First-principles data

1. HoScO₂Br₂ (space group Pmmn), temperature: 300: r2SCAN+rVV10 lattice thermal conductivity in its best direction at 300 K by the Boltzmann equation in r2SCAN 9.09 W/(m K), mean lattice thermal conductivity with one isotope of each element at 300 K by the Boltzmann equation in r2SCAN 6.15 W/(m K), share of the heat-carrying phonons' scattering that is by four-phonon collisions at 300 K by the Boltzmann equation in r2SCAN 13 %, free path beyond which half of the heat is carried at 300 K by the Boltzmann equation in r2SCAN 12.5 nm
2. zinc-blende CdTe (space group F4̄3m), temperature: 300: r2SCAN lattice thermal conductivity in its best direction at 300 K by the Boltzmann equation in r2SCAN 6.09 W/(m K), mean lattice thermal conductivity with one isotope of each element at 300 K by the Boltzmann equation in r2SCAN 6.21 W/(m K), share of the heat-carrying phonons' scattering that is by four-phonon collisions at 300 K by the Boltzmann equation in r2SCAN 30 %, free path beyond which half of the heat is carried at 300 K by the Boltzmann equation in r2SCAN 180.2 nm, lattice thermal conductivity along a at 300 K by the Boltzmann equation in r2SCAN 6.09 W/(m K), lattice thermal conductivity along b at 300 K by the Boltzmann equation in r2SCAN 6.09 W/(m K); vs measured: thermal conductivity 0.0628 W/(cm K) (zincblende, approximate)
3. gold aluminum oxide (AuAlO₂) (space group I4₁/a), temperature: 300: r2SCAN+rVV10 lattice thermal conductivity in its best direction at 300 K by the Boltzmann equation in r2SCAN 7.13 W/(m K), mean lattice thermal conductivity with one isotope of each element at 300 K by the Boltzmann equation in r2SCAN 4.98 W/(m K), mean width of the phonons, as a share of their frequency, at 300 K by the Boltzmann equation in r2SCAN 4.4 %, share of the lattice thermal conductivity that is tunnelling between modes at 300 K by the Boltzmann equation in r2SCAN 11 %, share of the heat-carrying phonons' scattering that is by four-phonon collisions at 300 K by the Boltzmann equation in r2SCAN 14 %, free path beyond which half of the heat is carried at 300 K by the Boltzmann equation in r2SCAN 8.3 nm
4. barium indium telluride (BaIn₂Te₄) (space group Cccm), temperature: 300: r2SCAN lattice thermal conductivity in its best direction at 300 K by the Boltzmann equation in r2SCAN 1.79 W/(m K), mean lattice thermal conductivity with one isotope of each element at 300 K by the Boltzmann equation in r2SCAN 1.26 W/(m K), share of the heat-carrying phonons' scattering that is by four-phonon collisions at 300 K by the Boltzmann equation in r2SCAN 9 %, free path beyond which half of the heat is carried at 300 K by the Boltzmann equation in r2SCAN 25.2 nm, lattice thermal conductivity along a at 300 K by the Boltzmann equation in r2SCAN 1.79 W/(m K), lattice thermal conductivity along b at 300 K by the Boltzmann equation in r2SCAN 0.98 W/(m K)
5. rubidium sodium cadmium selenide (RbNaCdSe₂) (space group I4̄m2), temperature: 300: r2SCAN+rVV10 lattice thermal conductivity in its best direction at 300 K by the Boltzmann equation in r2SCAN 1.24 W/(m K), mean lattice thermal conductivity with one isotope of each element at 300 K by the Boltzmann equation in r2SCAN 1.05 W/(m K), share of the heat-carrying phonons' scattering that is by four-phonon collisions at 300 K by the Boltzmann equation in r2SCAN 25 %, free path beyond which half of the heat is carried at 300 K by the Boltzmann equation in r2SCAN 12.8 nm